First-principles data

r²SCAN + SOC predicts that Mo1 Pt1 Ti1 V1 (F-43m) has a spin contribution to the magnetization of 0.19 T.
r²SCAN + SOC predicts that Co5 Pt1 S8 (F-43m) has a spin contribution to the magnetization of 0.06 T.
r²SCAN + SOC gives MnV2Te4 (Fd-3m) a spin contribution to the magnetization of 0.56 T.
r²SCAN + SOC predicts that Co4 Hf1 Sc1 (F-43m) has a spin contribution to the magnetization of 0.58 T.
r²SCAN + SOC predicts that Cr4 Cu1 Ni1 Se8 (F-43m) has a spin contribution to the magnetization of 0.40 T.
r²SCAN + SOC predicts that Cs2CuHgF6 (I4/mmm) has a spin contribution to the magnetization of 0.07 T.
r²SCAN + SOC predicts that C1 Fe3 Mo3 (Fd-3m) has a spin contribution to the magnetization of 1.01 T.
r²SCAN + SOC gives Co3 O8 Te1 (R-3m) a spin contribution to the magnetization of 0.09 T.
r²SCAN + SOC predicts that Au1 Cr4 Se8 (F-43m) has a spin contribution to the magnetization of 0.42 T.
r²SCAN + SOC gives Cs3MoF8 (I-42m) a spin contribution to the magnetization of 0.05 T.
r²SCAN + SOC gives Fe4 Ga1 Hf1 (F-43m) a spin contribution to the magnetization of 1.16 T.
r²SCAN + SOC predicts that Co4 Mn1 Sc1 (F-43m) has a spin contribution to the magnetization of 1.51 T.
r²SCAN + SOC gives Fe1 Mn2 Nb3 (P4/mmm) a spin contribution to the magnetization of 0.15 T.
r²SCAN + SOC gives B4 Fe5 La2 (Fmmm) a spin contribution to the magnetization of 0.42 T.
r²SCAN + SOC predicts that Ni5 Se8 Zn1 (F-43m) has a spin contribution to the magnetization of 0.10 T.
r²SCAN + SOC gives Fr2RbCrF6 (Fm-3m) a spin contribution to the magnetization of 0.18 T.